Simulation summary

| Compound | System | Functional | Remark | Result |
|---|---|---|---|---|
| CH2C(CH)OH adsorbed on Cu(111) | - | rev-vdW-DF2 | - | net Bader charge on the adsorbate -0.58 e; work function change on adsorption (one adsorbate per 0.9 nm²) -0.50 eV; highest harmonic wavenumber of the adsorbate 3610 cm-1 |
| clean Mo(110) | Mo(CO)6 adsorbed on a full inhibitor layer of methanesulfonic acid (bound by MeSO3H → CH3SO3* + ½ H2; 5.9 per nm²), 1.54 nm² cell | optB88-vdW//r²SCAN+rVV10 | not checked against measurements | molecular adsorption energy (negative if bound) -0.58 eV |